1. Co1 Li2 Mn1 O8 P2 (space group P2$_{1}$/m): r2SCAN+U avg. Bader charge (Li) 0.91 e, avg. Bader charge (Co) 1.48 e, avg. Bader charge (Mn) 1.60 e, avg. Bader charge (P) 3.86 e, avg. Bader charge (O) -1.58 e
2. Ag1 Au1 Ba1 Sn2 (space group I$\bar{4}$m2): r2SCAN avg. Bader charge (Ba) 1.30 e, avg. Bader charge (Ag) -0.34 e, avg. Bader charge (Au) -0.87 e, avg. Bader charge (Sn) -0.05 e
3. Ba2Mg3F10 (space group C2/m): r2SCAN avg. Bader charge (Ba) 1.74 e, avg. Bader charge (Mg) 1.79 e, avg. Bader charge (F) -0.88 e
4. Hg1 Rb2 Se1 Te1 (space group P2$_{1}$/m): r2SCAN+rVV10 avg. Bader charge (Rb) 0.79 e, avg. Bader charge (Hg) 0.10 e, avg. Bader charge (Te) -0.71 e, avg. Bader charge (Se) -0.98 e